PBEsol ΔSCF on r2SCAN+rVV10 geometries predicts that a Cl atom (bonded to B, and to Hf of the surface; Cl-B 1.97 Å, Cl-surface Hf 2.62 Å) of intact adsorbed BCl3 on a-HfO2 (6.7 F/nm²) (adsorbed at an areal density of 0.84/nm²) (remark: its lab check passed, but had no case like this; one small patch, and a learned potential made the glass; the surface is metastable, as it has a lower form) has a Cl 2p3/2 BE (vs. E_vac of the adsorbate-free surface, one-point calibration to experiment) of 205.09 eV.